crystal & system & theory & remark & migration barrier from the lowest-energy site to the highest saddle point on the most favorable path through the glass [eV] \\
\hline
non-crystalline WO$_3$ & one H2 molecule, bottleneck of one cell, d(center–nearest atom) = 3.05 Å in the unperturbed host, guest–host d$_{min}$ = 3.07 Å for H···O & r²SCAN on r²SCAN+rVV10 geometries & not checked against measurements; a learned potential made the glass; its cells are open ones, with large voids; a lower path may be missing; a structure isn't fully relaxed; the top is approximate, as no saddle converged & 0.03 \\